First-principles data

tetragonal Lu2 Mg1 O4 [I4/mmm, #139] / SCAN / hole mass (harmonic mean over directions): 1.327 m_e
orthorhombic ordered SrZr0.25Ti0.75O3 [Pmmm, #47], P = 2 GPa / PBEsol / calculated band gap: 2.0 eV
wurtzite CdO, (0001) plane strained biaxially by -1% / PBE0 / calculated band gap: 1.8 eV [measured: unstrained CdO (phase not stated): band gap = 0.84 eV (indirect)]
hexagonal Al1 B3 In2 N6 [P-6, #174] / PBE+D3(BJ) / volume: 13 Å³ per atom
orthorhombic O5 Ti1 W1 [Amm2, #38] / PBE / density of states within about 0.2 eV of the Fermi level: 0.082 states/eV per atom
NbReS4 [P-6m2] / PBE+D3(BJ) / net magnetic moment: 0.0 μB per atom
rhombohedral Ga1 La1 O6 Sc2 [R3, #146], (10-10) plane strained biaxially by -3.6% / PET-OMAD-S+D3(BJ) (machine-learned potential) / energy relative to the unstrained cell: 19.30 meV/atom / mean in-plane stress, positive in tension: -7.098 GPa
wurtzite AlN, -4.5% [11-20] uniaxial strain / GW (G0W0 from PBE) / calculated smallest direct gap: 5.780 eV [measured: unstrained AlN (wurtzite, P63mc): band gap = 6.3 eV (298 K)]